DFT results

r2SCAN + SOC gives La$_{2}$AuP$_{2}$O (C2/m, #12) (remark: The undoped crystal's own electrons and holes change the coefficient by 10 μV/K or more up to 10¹⁹ per cm³ at 300 K, up to 10²⁰ at 600 K and up to 10²⁰ at 900 K, and the second set's often at heavier doping and lower temperature too. Those values, of which some even have their sign reversed, hang on the gap, and on giving electrons and holes the same relaxation time. r2SCAN usually makes a gap too narrow. HSE06 gives these bands a gap of 0.18 eV) a thermoelectric power of the undoped crystal at 300 K with density-of-states scattering of 12 uV/K, a thermoelectric power of the undoped crystal at 600 K with density-of-states scattering of 52 uV/K and a thermoelectric power of the undoped crystal at 900 K with density-of-states scattering of 69 uV/K.
r²SCAN predicts that AuAl (Pnma, #62) has an averaged Au self-IFC of 104 N/m and an averaged Al self-IFC of 100 N/m.
r2SCAN+U and HSE06 predicts that double perovskite Ca$_{2}$CrTaO$_{6}$ has a frequency of the strongest IR mode of 573 cm⁻¹, an intensity of the strongest infrared line of 1450 km/mol, a total infrared intensity of 11877 km/mol and a frequency of the highest polar LO mode of 783 cm⁻¹.
r²SCAN gives CsNi(CN)2Cl (I4/mmm) a single-axis rms displacement u$_{rms}$ (Cs, 0 K) of 0.055 Å, a single-axis rms displacement u$_{rms}$ (Ni, 0 K) of 0.047 Å, a single-axis rms displacement u$_{rms}$ (C, 0 K) of 0.066 Å, a single-axis rms displacement u$_{rms}$ (N, 0 K) of 0.072 Å and a single-axis rms displacement u$_{rms}$ (Cl, 0 K) of 0.066 Å.
r2SCAN+rVV10 predicts that dibismuth tritelluride (R3m, #160) has a single-axis rms displacement u$_{rms}$ (Bi, 0 K) of 0.039 Å and a single-axis rms displacement u$_{rms}$ (Te, 0 K) of 0.041 Å.
r2SCAN+rVV10 and r2SCAN gives AgAuAl2Te4 (I-42m) (remark: signs depend on the cell's orientation) a piezoelectric constant e$_{14}$ of -0.10 C m⁻² and a piezoelectric constant e$_{36}$ of -0.08 C m⁻².
r2SCAN+U predicts that CaMoO$_{3}$ (P2$_{1}$/c, #14) has an average linear thermal expansion coefficient at 1000 K of 9.4 ppm/°C.
r²SCAN predicts that Lu$_{2}$CdS$_{4}$ (Fd-3m, #227) has an averaged Lu self-IFC of 144 N/m, an averaged Cd self-IFC of 84 N/m and an averaged S self-IFC of 119 N/m.
r2SCAN + SOC predicts that electron transport in CaTi$_{5}$O$_{11}$ (Pnma, #62) has a peak relaxation-time-normalized power factor at 300 K of 9.1 ×10¹⁰ W/(m K² s), a peak relaxation-time-normalized power factor at 600 K of 14 ×10¹⁰ W/(m K² s) and a peak relaxation-time-normalized power factor at 900 K of 16 ×10¹⁰ W/(m K² s).
r2SCAN and r2SCAN+rVV10 predicts that Y$_{2}$In$_{2}$SeS$_{3}$ (P3m1, #156) has an electronic contribution to the dielectric constant of 7.92, a phonon contribution to the static permittivity of 25.7, a real part of the refractive index of 2.82, a n$_{max}$ − n$_{min}$ of 0.145, a below-gap reflectance of 0.226 and an electronic polarizability volume of 34.5 Å³ per formula unit.
r2SCAN+U predicts that MnTi$_{2}$GeO$_{6}$ (R3, #146) has an average volume per atom of 12 Å^3/atom.
HSE06 + SOC predicts that ordered CuInTe$_{1.5}$S$_{0.5}$ (C2, #5) has a thermopower S (undoped, best-conducting direction, 600 K) of -412 uV/K, a thermopower S (undoped, best-conducting direction, 900 K) of -289 uV/K, a Seebeck coeff. (intrinsic, 2nd most conductive direction, 600 K) of -486 uV/K, a Seebeck coeff. (intrinsic, 2nd most conductive direction, 900 K) of -322 uV/K, a Seebeck coefficient S of the undoped material at 600 K along the principal axis of lowest conductivity of -504 uV/K and a Seebeck coefficient S of the undoped material at 900 K along the principal axis of lowest conductivity of -320 uV/K.
r²SCAN gives Mg3Si4O10(O2) (Cc) (remark: signs depend on the cell's orientation) a SHG tensor component d$_{33}$ of -0.01 pm/V, a SHG tensor component d$_{12}$ of 0.00 pm/V, a SHG tensor component d$_{11}$ of 0.00 pm/V, a SHG tensor component d$_{13}$ of 0.00 pm/V, a SHG tensor component d$_{32}$ of 0.00 pm/V and a SHG tensor component d$_{31}$ of 0.00 pm/V.
r²SCAN predicts that μ-phase Ta$_{7}$Fe$_{6}$ has a thermal expansion coefficient along the a axis at 300 K of 7.3 ppm/°C, a linear thermal expansion coefficient α$_{b}$ at 300 K of 7.3 ppm/°C and a c-axis CTE at 300 K of 3.6 ppm/°C.
r²SCAN gives AgAl5S8 (F-43m) a frequency of the highest polar LO mode of 482 cm⁻¹.
r2SCAN+U+rVV10 and HSE06 predicts that InVSbF$_{6}$ (P3, #143) has a highest longitudinal piezoelectric constant e of 0.71 C m⁻², a maximum longitudinal piezoelectric strain coefficient of 53.5 pC/N, a maximum shear piezoelectric coefficient d of 65.1 pC/N, a hydrostatic charge coefficient d$_{h}$ (absolute value) of 49.3 pC/N, a piezoelectric voltage constant g$_{33}$ maximized over crystal orientation of 513 mV m/N and a highest electromechanical coupling constant K² (thickness mode) of 24.4 %.